Calculated properties

Crystal & System & Method & Remark & Energy referenced to the polar configuration [meV per 8-atom cell] \\
\hline
NbOI2-structured monolayer NbOCl2 & polar mode amplitude set to zero at the polar-phase cell parameters, biaxial strain -4% & DFT-LDA & not checked against measurements; it has no polar well & 0.0 \\